Calculated properties

transition-state theory on rev-vdW-DF2//r2SCAN+rVV10 gives the reaction Ge2H6(g) → GeH3* + GeH3* (dissociative adsorption; the two halves go to facing atoms of two dimer rows) at whichever two nearby dimer atoms give the lowest path (bare Si and bare Si) on clean Si(001)-2×1, strained by −1.5% in its plane (2.29 nm² cell) (remark: r2SCAN+rVV10 missed its lab check on barriers; a state with two lone dangling bonds may have a lower, spin-polarized form) a log10 of the number of barrier crossings per second per free site from the gas at 1 Torr, 400 °C of 1.4, a log10 of the number of barrier crossings per second per free site from the gas at 1 Torr, 600 °C of 1.6, a log10 of the number of barrier crossings per second per free site from the gas at 1 Torr, 800 °C of 1.7, a log10 of the number of barrier crossings per second per free site from the gas at 1 Torr, 1000 °C of 1.8, a log10 k (s⁻¹) for barrier crossing from the adsorbed state, 400 °C of 8.1 and a log10 k (s⁻¹) for barrier crossing from the adsorbed state, 600 °C of 9.1.
transition-state theory on HSE06-D3(BJ)//r2SCAN+rVV10 with a ωB97M-V cluster correction gives the etch step (*O)2Si(CH3)2 + H2O(g) → (*O)2Si(CH3)(OH) + CH4(g) (H2O replacing CH3) on amorphous SiO2 surface bearing 4.1 Si-CH3 groups per square nanometer (central Si with r(Si–O) = 1.64, 1.65 Å and r(Si–C) = 1.84, 1.85 Å before reaction, scissile bond 1.85 Å, A_cell = 1.45 nm²) (remark: r2SCAN+rVV10 missed its lab check on barriers; may include the release of crowding strain; one patch of a glass that a learned potential made; one site of one small amorphous model) a decadic logarithm of the barrier-crossing frequency per vacant site in s⁻¹ from the gas at 1 Torr and 25 °C of -31.5, a decadic logarithm of the barrier-crossing frequency per vacant site in s⁻¹ from the gas at 1 Torr and 250 °C of -17.1, a decadic logarithm of the barrier-crossing frequency per vacant site in s⁻¹ from the gas at 1 Torr and 600 °C of -9.3, a log₁₀ of the surface reaction rate constant k (s⁻¹) from the adsorbed state at 25 °C of -27.3, a log₁₀ of the surface reaction rate constant k (s⁻¹) from the adsorbed state at 250 °C of -11.0 and a log₁₀ of the surface reaction rate constant k (s⁻¹) from the adsorbed state at 600 °C of -2.3.
transition-state theory on HSE06-D3(BJ)//r2SCAN+rVV10 predicts that the reaction GeH4(g) + Cl* → H* + GeH3Cl(g) (exchange with a surface group; the two bonds swap partners) at a surface Ge atom next to Ge on Cl-covered Si(001)-2×1 (2.36 nm² cell) (remark: not checked against measurements) has a log10 of the number of barrier crossings per second per free site from the gas at 1 Torr, 400 °C of -6.7, a log10 of the number of barrier crossings per second per free site from the gas at 1 Torr, 600 °C of -4.4, a log10 of the number of barrier crossings per second per free site from the gas at 1 Torr, 800 °C of -3.0 and a log10 of the number of barrier crossings per second per free site from the gas at 1 Torr, 1000 °C of -2.0.
transition-state theory on HSE06-D3(BJ)//r2SCAN+rVV10 with a ωB97M-V cluster correction gives the etch step (*N)2SnF2 + HCl(g) → (*N)SnClF2 + *NH (HCl breaking the Sn-N back bond; once the site has reacted with 1 HF; Sn in place of the reacting Si atom; the site also has a dative bond to *NH2) on β-Si3N4(0001) with NH2 and NH coverages of 6.0 and 6.0 nm⁻² (cell area 1.50 nm²) (remark: r2SCAN+rVV10 missed its lab check on barriers; a higher saddle may lie on the way) a decadic logarithm of the barrier-crossing frequency per vacant site in s⁻¹ from the gas at 1 Torr and 250 °C of -17.6 and a decadic logarithm of the barrier-crossing frequency per vacant site in s⁻¹ from the gas at 1 Torr and 600 °C of -9.8.
transition-state theory on rev-vdW-DF2//r2SCAN+rVV10 predicts that the reaction Si2H6(g) → Si2H5* + H* (dissociative adsorption) at the two atoms of one dimer (bare Ge and bare Ge) on H/Ge(001)-(2×1), H-covered everywhere but the reaction site (2.56 nm² supercell) (remark: r2SCAN+rVV10 missed its lab check on barriers) has a log10 of the number of barrier crossings per second per free site from the gas at 1 Torr, 300 °C of -0.1, a log10 of the number of barrier crossings per second per free site from the gas at 1 Torr, 400 °C of 0.2, a log10 of the number of barrier crossings per second per free site from the gas at 1 Torr, 500 °C of 0.4, a log10 k (s⁻¹) for barrier crossing from the adsorbed state, 300 °C of 7.0, a log10 k (s⁻¹) for barrier crossing from the adsorbed state, 400 °C of 7.7 and a log10 k (s⁻¹) for barrier crossing from the adsorbed state, 500 °C of 8.3.
transition-state theory on RPBE//r2SCAN+rVV10 predicts that the reaction C2H2(g) → C2H2* (addition to dangling bonds; one C atom bonds to each site) at two neighbouring top atoms (bare C and bare C) on otherwise H-terminated 4H-SiC(000-1) (0.98 nm² supercell) (remark: r2SCAN+rVV10 missed its lab check on barriers; a spin crossing wasn't calculated; its electronic state is in doubt) has a log10 of the number of barrier crossings per second per free site from the gas at 1 Torr, 1100 °C of 2.2, a log10 of the number of barrier crossings per second per free site from the gas at 1 Torr, 1350 °C of 2.5 and a log10 of the number of barrier crossings per second per free site from the gas at 1 Torr, 1600 °C of 2.8.
transition-state theory on HSE06-D3(BJ)//r2SCAN+rVV10 predicts that the ligand transfer F* + AlCl(CH3)2 → Cl* + AlF(CH3)2, which hands Cl to a top Hf atom (originally bonded to 5 F and 3 O) on fluorinated m-HfO2(-111) with 18.3 F/nm² (1.31 nm² supercell) (remark: r2SCAN+rVV10 missed its lab check on barriers; a lower path may exist; the products lie above the transition state; the starting site has a lower form; the surface is metastable, as it has a lower form) has a common logarithm of the reaction frequency per free site in s⁻¹ at 350 °C, gas supplied at 1 Torr of 4.2, a log10 k (k in s⁻¹) at 150 °C, starting from the adsorbed state of 2.2, a log10 k (k in s⁻¹) at 250 °C, starting from the adsorbed state of 4.1 and a log10 k (k in s⁻¹) at 350 °C, starting from the adsorbed state of 5.4.
transition-state theory on r2SCAN+rVV10 predicts that the ligand transfer F* + AlCl(CH3)2 → CH3* + AlFCl(CH3), which hands CH3 to a top Y atom (originally bonded to 8 F) on YF3(010) (1.66 nm² supercell) (remark: this method missed its lab check on barriers; a higher saddle may lie on the way; a lower path may exist; the products lie above the transition state) has a common logarithm of the reaction frequency per free site in s⁻¹ at 350 °C, gas supplied at 1 Torr of 0.1, a log10 k (k in s⁻¹) at 150 °C, starting from the adsorbed state of -4.8, a log10 k (k in s⁻¹) at 250 °C, starting from the adsorbed state of -1.5 and a log10 k (k in s⁻¹) at 350 °C, starting from the adsorbed state of 0.7.